Ca3La6BC2Ga3 in C2/m, in the Ca3La6BC2Sn3 lattice by optB88-vdW -> electronic DOS in a window of about ±0.4 eV centered on the Fermi energy 0.997 states/eV per atom
FeIr2Al4 in I4/mmm by DFT-PBEsol -> electronic DOS in a window of about ±0.4 eV centered on the Fermi energy 0.350 states/eV per atom
TaVO4 in Pmn21 by DFT-PBEsol -> electronic DOS in a window of about ±0.4 eV centered on the Fermi energy 0.409 states/eV per atom, spin polarisation near the Fermi level 67.10 %, maximum local spin moment 1.720 μB
BaSrRu2O6 in P63/mmc, at 4 GPa by rMS-RPBEl -> electronic DOS in a window of about ±0.4 eV centered on the Fermi energy 0.558 states/eV per atom
UCo3 in R-3m, (0001)-plane biaxial strain: +3% by PBEsol+SOC -> electronic DOS in a window of about ±0.4 eV centered on the Fermi energy 1.836 states/eV per atom
BaSrZrTaO6 in P42/mmc by DFT (LDA) -> electronic DOS in a window of about ±0.4 eV centered on the Fermi energy 0.191 states/eV per atom
HfZr2S2Te3Se in P1 by r²SCAN+D3(BJ) -> electronic DOS in a window of about ±0.4 eV centered on the Fermi energy 0.170 states/eV per atom, energy per atom referenced to the Cm-ordered phase with 44% unlike pairs -5.321 meV per atom
IrNi3Pt6Al2 in P3m1 by r²SCAN+rVV10 -> electronic DOS in a window of about ±0.4 eV centered on the Fermi energy 1.079 states/eV per atom
D024 TiNi3 by DFT-PBEsol -> electronic DOS in a window of about ±0.4 eV centered on the Fermi energy 0.291 states/eV per atom
PdPt3Si4 in P-1 by DFT-PBEsol -> electronic DOS in a window of about ±0.4 eV centered on the Fermi energy 0.245 states/eV per atom
Sn3VS2Se6 in P3m1 by MGGAC -> electronic DOS in a window of about ±0.4 eV centered on the Fermi energy 0.282 states/eV per atom, spin polarisation near the Fermi level 75.89 %, maximum local spin moment 1.710 μB
MgV3Fe8 in R3m by DFT-PBEsol (remark: doubtful) -> electronic DOS in a window of about ±0.4 eV centered on the Fermi energy 1.184 states/eV per atom, spin polarisation near the Fermi level -9.13 %, maximum local spin moment 1.556 μB